DFT results

compound & space group & method & calculated electronic band gap [eV] \\
\hline
Mg4SSe2Te & C222 & HSE06 & 3.2 \\